{"compound": "C10H10O2S2", "space_group": "C2/c", "method": "r²SCAN+rVV10", "harmonic mean of the directional hole effective masses [m_e]": 3.432}
{"compound": "ZnCd4S4Se", "space_group": "P1", "system": "uniaxially strained by -1.5% along [010]", "method": "HSE06", "calculated bandgap energy [eV]": 2.10}
{"compound": "Ta3Zr2CN4", "space_group": "P3m1", "method": "PBEsol", "formation energy [eV atom⁻¹]": -1.18}
{"compound": "NpSO5", "system": "atomically thin sheet", "method": "MACE-MPA-0+D3(BJ) (machine-learned potential)", "formation energy [eV atom⁻¹]": -2.08}
{"compound": "Hg4S2SeTe", "space_group": "I-42m", "method": "LDA", "formation energy [eV atom⁻¹]": -0.29}
{"compound": "LN-type zinc metatitanate", "method": "HSE06", "calculated bandgap energy [eV]": 4.61, "experiment": "ZnTiO3 (R-3): band gap 3.1 eV"}
{"compound": "OsHBr2Cl4", "space_group": "C2/m", "system": "-3% biaxial strain in the (100) plane", "method": "LDA", "remark": "doubtful: the gap is so narrow that the bands may be crossed or inverted", "calculated bandgap energy [eV]": 0.03}
{"compound": "KGa6", "space_group": "Pm-3m", "method": "LAK", "electronic density of states near the Fermi level (within about 0.2 eV) [states/eV per atom]": 0.382}
{"compound": "BaAg2SiS3Se", "space_group": "Cm", "method": "PBEsol", "V/N [Å³/atom]": 22.9}
{"compound": "CdPb2ZnO4", "space_group": "Imm2", "system": "pressurized to 2.5 GPa", "method": "LDA", "remark": "doubtful", "harmonic mean of the directional hole effective masses [m_e]": 1.144}
{"compound": "La3Cu2Zn4", "space_group": "C2/m", "method": "vdW-DF3-opt2", "remark": "doubtful: it includes the strain energy of another functional's geometry", "formation energy [eV atom⁻¹]": -0.32}
{"compound": "La3Y2GaO9", "space_group": "P3m1", "method": "BEEF-vdW", "remark": "doubtful: it includes the strain energy of another functional's geometry", "formation energy [eV atom⁻¹]": -3.11}
{"compound": "CdMgTiSe4", "space_group": "I-4", "method": "SG4", "harmonic mean of the directional hole effective masses [m_e]": 0.952}
{"compound": "Pb4Sn4SeTe7", "space_group": "R3m", "method": "MACE-MPA-0 (machine-learned potential)", "lowest q = 0 optical phonon frequency ν_opt (minus sign if imaginary) [cm^-1]": 19.54}
{"compound": "Ga4NP2As", "space_group": "Cm", "system": "uniaxially strained by +1.5% along [001]", "method": "PBEsol", "elastic strain energy [meV/atom]": 1.751, "σ_uniaxial (tensile > 0) [GPa]": 2.093}
{"compound": "CuSn3Zn2O6", "space_group": "Cmm2", "method": "r²SCAN+D3(BJ)", "remark": "doubtful", "total magnetic moment per atom [Bohr magnetons per atom]": 0.08}